Simulation summary

formula; system; method; z_max − z_min of the non-H nuclei in the slab [Å]; smallest separation between two non-hydrogen atoms [Å]
Ge-III; (001) slab, hydrogen-terminated film, 3.6 Å thick; DFT-PBE; 3.986; 2.474